Compound	Symmetry	Functional	Result
C10H12N2O8S2	P-1	r²SCAN+rVV10 shifted to the HSE06 gap	real part of the refractive index at 589 nm with the electric field 35° off the b axis 1.54; refractive index (589 nm, 20° from c) 1.75; refractive index n at 29° from [100] (λ = 589 nm) 1.77
CsMnP	P4/nmm	r2SCAN	molecular-field ordering temperature 1140 K; Weiss temperature θ_W -2280 K
C5H8Cu2N4	Pna2_1	r²SCAN+rVV10	CBM effective mass 0.99 m0
GaHfSbO6	P4_2nm	r2SCAN	electron density-of-states effective mass 0.37 m0; N_c at room temperature 5.6e+18 per cm³; energy offset of the second conduction band from the first 0.47 eV; effective mass of holes 1.8 m0; density of states effective mass of holes 1.8 m0; N_V (300 K) 5.8e+19 per cm³